Computed values

According to r2SCAN on r2SCAN+rVV10 geometries, a surface Ir atom (bonded to 9 Ir, and to B of the adsorbate; 1.2 Å below the adsorbate-free surface's top heavy atom) beside reacted BH3 (split into B (on Ir and O), 2 × H (on Ir) and OH (with O from the slab, with no bond to the surface)) on p(2×2)-O/Ir(111) (0.25 ML, fcc hollow) (0.98 nm⁻² coverage) (remark: other products may be lower) has a net Bader charge of the iridium atom in the ground state of -0.14 e and a net Bader charge of the core-ionized iridium atom, core-hole charge included of -0.29 e.